Simulation summary

[r2SCAN meta-GGA] Cs3NaMoWO8 [No. 156]: atomic volume = 21 Å3/atom